Simulation summary

Y7Au2S2 in Imm2 was studied in r2SCAN, where its elastic modulus c44 equals 27.6 GPa, its elastic modulus c55 equals 41.5 GPa and its elastic modulus c66 equals 47.6 GPa. Rb2S3 in Cmc2_1 was studied in r2SCAN+rVV10, where its elastic modulus c11 equals 33.9 GPa, its elastic modulus c12 equals 17.5 GPa, its elastic modulus c13 equals 11.4 GPa, its elastic modulus c22 equals 27.6 GPa, its elastic modulus c23 equals 12.5 GPa and its elastic modulus c33 equals 25.9 GPa.